First-principles data

[DFT-PBEsol] Hg6MgZnS6Se2 (space group Cm): ΔHf = -0.4 eV atom⁻¹
[DFT-PBE] GaBi intermetallic (space group P4/nmm): cell length a = 4.657 Å, c-axis length = 5.085 Å
[DFT-PBE] hcp Ag, neutral interstitial oxygen atom (O_i), 36-atom cell, from the pure elements (remark: doubtful: it includes the strain energy of another functional's geometry): formation energy = 0.6 eV
[DFT-PBEsol] Ge2BiSbTe5 (space group Cm), (010) surface plane, 9.1 Å film: mean nearest-neighbour distance = 2.801 Å, separation of the film's two opposite outermost atomic planes = 6.683 Å, minimum distance between any two atoms = 2.682 Å